DFT results

With transition-state theory on RPBE with r²SCAN+rVV10's prefactor, we obtain for a single Na adatom on Cu(110) (remark: the same calculation in r2SCAN+rVV10 missed its lab check on barriers; only a scale, as the barrier is under 3 kT) a Γ$_{hop}$ per path in the easiest direction at 25 °C of 1.9e+11 s⁻¹, a Γ$_{hop}$ per path in the easiest direction at 100 °C of 2.9e+11 s⁻¹, a Γ$_{hop}$ per path in the easiest direction at 250 °C of 4.7e+11 s⁻¹ and a Γ$_{hop}$ per path in the easiest direction at 400 °C of 6.1e+11 s⁻¹. With transition-state theory on r²SCAN+rVV10, we obtain for a lone Ta adatom on 3% biaxially compressed Pt(111) (remark: not checked against measurements; the program warned about an electronic state; only a scale, as the barrier is under 3 kT) a Γ$_{hop}$ per path in the easiest direction at 25 °C of 2.6e+11 s⁻¹, a Γ$_{hop}$ per path in the easiest direction at 100 °C of 4.3e+11 s⁻¹, a Γ$_{hop}$ per path in the easiest direction at 250 °C of 7.8e+11 s⁻¹ and a Γ$_{hop}$ per path in the easiest direction at 400 °C of 1.1e+12 s⁻¹. With transition-state theory on PBEsol with r²SCAN+rVV10's prefactor, we obtain for Al/Re(0001) (single adatom) (remark: the same calculation in r2SCAN+rVV10 missed its lab check on barriers) a Γ$_{hop}$ per path in the easiest direction at 25 °C of 7.8e+08 s⁻¹, a Γ$_{hop}$ per path in the easiest direction at 100 °C of 4.4e+09 s⁻¹, a Γ$_{hop}$ per path in the easiest direction at 250 °C of 3.1e+10 s⁻¹ and a Γ$_{hop}$ per path in the easiest direction at 400 °C of 9.3e+10 s⁻¹. Calculations on N/Au(100) (single adatom) with transition-state theory on PBEsol with r²SCAN+rVV10's prefactor (remark: the same calculation in r2SCAN+rVV10 missed its lab check on barriers) yield a Γ$_{hop}$ per path in the easiest direction at 25 °C of 6.1e+07 s⁻¹, a Γ$_{hop}$ per path in the easiest direction at 100 °C of 6.6e+08 s⁻¹, a Γ$_{hop}$ per path in the easiest direction at 250 °C of 9.9e+09 s⁻¹ and a Γ$_{hop}$ per path in the easiest direction at 400 °C of 4.5e+10 s⁻¹.